Computed values

At the LAK on r2SCAN geometries level, an In atom (bonded to 6 O at 2.10 to 2.36 Å) in amorphous InZnO_x (In/Zn = 1/1) (pristine structure from quench run 1) (remark: such values missed their lab check, which had only other elements; a learned potential made the glass; the sign means little, as η is near 1) shows a ¹¹⁵In quadrupolar coupling constant C_Q of 155 MHz.

At the r2SCAN meta-GGA level, an oxygen–aluminum defect pair (Oᵢ–Al_Ga) in InGaZnO₄ [P2/m, #10] (row-ordered Ga/Zn, charge state -2) shows a Bader charge of one O atom 3.0 Å from the defect center (lower value of the 2 types at that distance) of -1.44 e, a q_Bader(O) for one atom 3.0 Å from the defect center (higher of 2 distinct values at this distance) of -1.31 e, a mean Bader charge on the 2 O atoms in the lower-valued of 2 groups at 3.2 Å from the defect centre of -1.42 e, a q_Bader(O) for one atom 3.2 Å from the defect center (higher of 2 distinct values at this distance) of -1.30 e, a mean Bader charge on 2 O atoms at 3.7 Å from the defect centre of -1.31 e and a Bader atomic charge at a single Zn site (distance to defect centre: 3.8 Å) of 1.36 e.